Computed values

formula & symmetry & theory & decrease in HSE06 Eg on switching to the FM configuration [eV] & HSE06 energy gap of the FM spin configuration [eV] \\
\hline
Rb2MgCrF6 & #123 & HSE06 & 0.95 & 2.95 \\